| crystal | space group | case | theory | remark | electron work function [eV] |
|---|---|---|---|---|---|
| Co1 Fe1 Pt2(100) surface | I4/mmm | 9.4 Å film | LDA | - | 5.36 |
| Ag6 Pt7(101̄1) surface | R3̄m | 4.5 Å film | r2SCAN | - | 4.80 |
| TiNbSb | P4/nmm | (100) surface, 8.8 Å film | PBEsol | - | 3.81 |
| Sc6RuCo | I4/mmm | (100) surface, 11.1 Å film | r2SCAN | doubtful | 3.47 |
| Hf1 Si1 W1 | - | (100)-oriented slab, about 10 Å thick, with Ta for the outermost Hf | r2SCAN | - | 3.57 |
| Au5 La1 Y4 | - | (110)-oriented slab, about 10 Å thick, with Cu for the outermost Au | PBEsol | - | 3.13 |
| In1 Pd2 Zr1 | - | (110)-oriented slab, about 9 Å thick, with Mg for the outermost In | r2SCAN | - | 3.85 |
| ordered W₀.₅Mo₀.₅Ge₂ | - | (110)-oriented slab, about 9 Å thick, with Ta for the outermost Mo | r2SCAN | - | 4.18 |
| Zr2TaMoC4 | R3m | (11-20) surface, 8.0 Å film | HSE06 | - | 3.52 |
| Cu1 Ga1 Rh1 Ta1(110) surface | F4̄3m | 10.8 Å film | r2SCAN | - | 4.72 |
| Ga1 Pd2 Sr2(100) surface | Immm | 8.6 Å film | r2SCAN | - | 2.70 |
| Te2 Zr1 | P6₃mc | free-standing 2D crystal, 2 layers | HSE12s | doubtful: the result may have an error that comes from the set-up or the analysis | 4.98 |
| Co1 Fe1 Ta1 Ti1(110) surface | F4̄3m | 4.2 Å film | PBEsol | - | 4.35 |
| Mg4ScSe5 | I4/mmm | (001) surface, 13.7 Å film | HSE06 | - | 2.70 |
| NiAs-type AlP | P63/mmc | (11-20) surface, 5.4 Å film | PBEsol | - | 5.44 |
| Co2 Ti2 Y1(100) surface | I4/mmm | 16.4 Å film | r2SCAN | - | 3.74 |